Calculated properties

DD-r2SCANH with spin-orbit coupling predicts that caesium tetrachloromercurate (Cs2HgCl4) (#18) has a lowest direct band-to-band transition energy minus band gap in DD-r2SCANH of 0.24 eV.
DD-r2SCANH with spin-orbit coupling predicts that antimony telluride iodide (SbTeI) (#12) has a lowest direct band-to-band transition energy minus band gap in DD-r2SCANH of 0.37 eV.
DD-r2SCANH with spin-orbit coupling gives calcium magnesium tungsten nitride (CaMg2WN4) (#31) a lowest direct band-to-band transition energy minus band gap in DD-r2SCANH of 0.20 eV.
DD-r2SCANH with spin-orbit coupling gives Zn4In2As3I5 (Cmm2) a lowest direct band-to-band transition energy minus band gap in DD-r2SCANH of 0.00 eV.
DD-r2SCANH with spin-orbit coupling gives ordered Mg0.25Cd0.25Zn0.5Te (#160) a lowest direct band-to-band transition energy minus band gap in DD-r2SCANH of 0.00 eV.
DD-r2SCANH predicts that alpha-sodium trioxovanadate(V) (#15) has a lowest direct band-to-band transition energy minus band gap in DD-r2SCANH of 0.04 eV.
DD-r2SCANH with spin-orbit coupling gives HgZnBe2Te4 (Pc) a lowest direct band-to-band transition energy minus band gap in DD-r2SCANH of 0.18 eV.
DD-r2SCANH with spin-orbit coupling predicts that bismuth orthovanadate (BiVO4) (#160) has a lowest direct band-to-band transition energy minus band gap in DD-r2SCANH of 0.26 eV.
DD-r2SCANH with spin-orbit coupling predicts that ZnSnP2 (P-4m2) has a lowest direct band-to-band transition energy minus band gap in DD-r2SCANH of 0.07 eV.
DD-r2SCANH gives Al2Si7C7N2 (#156) a lowest direct band-to-band transition energy minus band gap in DD-r2SCANH of 1.37 eV.
DD-r2SCANH with spin-orbit coupling predicts that cesium rubidium hafnium oxide (CsRbHfO3) (#11) has a lowest direct band-to-band transition energy minus band gap in DD-r2SCANH of 0.01 eV.
DD-r2SCANH with spin-orbit coupling predicts that As2SeS2 (Pnma) has a lowest direct band-to-band transition energy minus band gap in DD-r2SCANH of 0.03 eV.
DD-r2SCANH with spin-orbit coupling predicts that LiZnSiB6 (#64) has a lowest direct band-to-band transition energy minus band gap in DD-r2SCANH of 0.14 eV.
DD-r2SCANH predicts that LiHoMgWN4 (#7) (remark: 4f levels left out) has a lowest direct band-to-band transition energy minus band gap in DD-r2SCANH of 0.46 eV.
DD-r2SCANH with spin-orbit coupling predicts that mercuric fluorosilicate (HgSiF6) (#148) has a lowest direct band-to-band transition energy minus band gap in DD-r2SCANH of 0.23 eV.
DD-r2SCANH with spin-orbit coupling gives ZnSi2Se (R3m) a lowest direct band-to-band transition energy minus band gap in DD-r2SCANH of 0.59 eV.
DD-r2SCANH with spin-orbit coupling predicts that TaNbO5 (P-1) has a lowest direct band-to-band transition energy minus band gap in DD-r2SCANH of 0.14 eV.
DD-r2SCANH with spin-orbit coupling gives sodium niobium oxide (NaNbO3) (#7) a lowest direct band-to-band transition energy minus band gap in DD-r2SCANH of 0.00 eV.
DD-r2SCANH with spin-orbit coupling predicts that CuGaSi2P4 (#121) has a lowest direct band-to-band transition energy minus band gap in DD-r2SCANH of 0.17 eV.
DD-r2SCANH gives cobalt aluminum oxide (Co3AlO6) (#7) a lowest direct band-to-band transition energy minus band gap in DD-r2SCANH of 0.00 eV.
DD-r2SCANH with spin-orbit coupling gives hafnium carbodiimide (Hf(CN2)2) (#70) a lowest direct band-to-band transition energy minus band gap in DD-r2SCANH of 0.24 eV.
DD-r2SCANH with spin-orbit coupling predicts that Be3Sn2P4Se (I-4m2) has a lowest direct band-to-band transition energy minus band gap in DD-r2SCANH of 0.29 eV.
DD-r2SCANH with spin-orbit coupling predicts that zinc silicofluoride (ZnSiF6) (#148) has a lowest direct band-to-band transition energy minus band gap in DD-r2SCANH of 0.16 eV.
DD-r2SCANH with spin-orbit coupling predicts that CuAu-ordered CuAlSe2 (P-4m2) has a lowest direct band-to-band transition energy minus band gap in DD-r2SCANH of 0.00 eV.
DD-r2SCANH with spin-orbit coupling predicts that ZnTa2O6 (P42/mnm) has a lowest direct band-to-band transition energy minus band gap in DD-r2SCANH of 0.00 eV.
DD-r2SCANH with spin-orbit coupling gives WBSe3 (R-3m) a lowest direct band-to-band transition energy minus band gap in DD-r2SCANH of 0.16 eV.
DD-r2SCANH with spin-orbit coupling predicts that CdGa4ON4 (P63mc) has a lowest direct band-to-band transition energy minus band gap in DD-r2SCANH of 0.00 eV.
DD-r2SCANH with spin-orbit coupling gives cadmium beryllium selenide (CdBeSe2) (#122) a lowest direct band-to-band transition energy minus band gap in DD-r2SCANH of 0.00 eV.
DD-r2SCANH with spin-orbit coupling gives calcium metatantalate (CaTa2O6) (#136) a lowest direct band-to-band transition energy minus band gap in DD-r2SCANH of 0.00 eV.
DD-r2SCANH with spin-orbit coupling gives Cu2Ga2Se3S (C2) a lowest direct band-to-band transition energy minus band gap in DD-r2SCANH of 0.00 eV.